VO$_2$F·H$_2$O in Cm; r²SCAN+rVV10; volume 10.1 Å³ per atom